Compound & Case & Theory & Remark & As 3d5/2 CLS in the initial-state approximation, relative to the substrate peak [eV] \\
\hline
bare GaAs(110) surface & surface As atom (bonded to Ga, and to N of the adsorbate; 0.1 Å above the adsorbate-free surface's top heavy atom) beside reacted NF3 (split into FN (on As and Ga) and 2 × F (on Ga)), surface coverage 0.74 nm⁻² & r²SCAN ΔSCF on r²SCAN+rVV10 geometries & its lab check passed, but had no case like this; other products may be lower & 1.01 \\